Computed values

CHGNet 0.3.0 (machine-learned potential) gives HgCdSeTe (R3m, no. 160) a cell volume per atom of 33.2 Å³/atom.